Q: What does DFT (r2SCAN) give for KGaPH in P3m1 (evaluated at temperature T = 300 K)?
A: The median mean free path Λ of thermal energy carriers is 15 nm, the median group velocity of heat-carrying phonons is 2.6 km/s and the median phonon scattering time for heat-carrying modes is 5.4 ps.